DFT results

Within r²SCAN+U, triclinic Mo$_{7}$(PO$_{4}$)$_{6}$ (P$\bar{1}$, #2) is found to have an atomic volume of 12.4 Å3/atom.

Within r2SCAN, AcMo6Se8 (R-3) is found to have an atomic volume of 21.8 Å3/atom.